Formula & System & Functional & Remark & Result \\
\hline
gaseous V(OH)2⁻ & triplet, anion of: dihydroxovanadium & PBE0-D3(BJ)//ωB97X-D3(BJ) & a ground state's spin is unsure & electronic energy of the quintet relative to the triplet -0.01 eV \\
gaseous Ru(NMe2)⁻ & triplet, anion of: (dimethylamido)ruthenium & PBE0-D3(BJ)//ωB97X-D3(BJ) & - & electronic energy of the quintet relative to the triplet 0.12 eV \\
gaseous Co(NMe2) & name: (dimethylamido)cobalt & ωB97M-V//ωB97X-D3(BJ) & a ground state's spin is unsure; spin-contaminated & electronic energy of the quintet relative to the triplet 0.35 eV \\
gaseous Mo(MeCp)⁺ & triplet, cation of: (methylcyclopentadienyl)molybdenum & PBE0-D3(BJ)//ωB97X-D3(BJ) & - & electronic energy of the quintet relative to the triplet 0.21 eV \\
gaseous RuHCl2⁺ & triplet, cation of: dichlorohydridoruthenium & r²SCAN-D4//ωB97X-D3(BJ) & - & electronic energy of the quintet relative to the triplet 0.18 eV \\
gaseous IrF4⁺ & triplet, cation of: iridium tetrafluoride & PBE0-D3(BJ)//ωB97X-D3(BJ) & a ground state's spin is unsure & electronic energy of the quintet relative to the triplet 0.09 eV; electronic energy of the singlet relative to the triplet 0.34 eV \\
gaseous RuMe⁻ & triplet, anion of: methylruthenium & r²SCAN-D4//ωB97X-D3(BJ) & - & electronic energy of the quintet relative to the triplet 0.39 eV \\
gaseous Mo(O)Me⁻ & triplet, anion of: methyloxomolybdenum & r²SCAN-D4//ωB97X-D3(BJ) & a ground state's spin is unsure & electronic energy of the quintet relative to the triplet -0.16 eV \\
gaseous RuF2(OH)⁺ & triplet, cation of: difluoro(hydroxo)ruthenium & ωB97M-V//ωB97X-D3(BJ) & - & electronic energy of the quintet relative to the triplet 0.21 eV \\
gaseous RhCl(OH)⁺ & triplet, cation of: chloro(hydroxo)rhodium & PBE0-D3(BJ)//ωB97X-D3(BJ) & - & electronic energy of the quintet relative to the triplet 0.05 eV \\
gaseous Mo(C4H6) & name: (butadiene)molybdenum & PBE0-D3(BJ)//ωB97X-D3(BJ) & a ground state's spin is unsure & electronic energy of the quintet relative to the triplet -0.07 eV \\
gaseous Ru(O)H⁻ & triplet, anion of: hydridooxoruthenium & r²SCAN-D4//ωB97X-D3(BJ) & a ground state's spin is unsure & electronic energy of the quintet relative to the triplet 0.32 eV \\